First-principles data

Compound	Functional	Remark	O–H bond length in the adsorbate [Å]
Mo(NH)(OH)/β-Mo$_{2}$N(001) (mixed Mo/N termination)	rev-vdW-DF2	-	0.97
adsorbed CHOH on the Al-terminated γ-TiAl(110) surface	rev-vdW-DF2	some starts fell apart, so it may be short-lived	0.98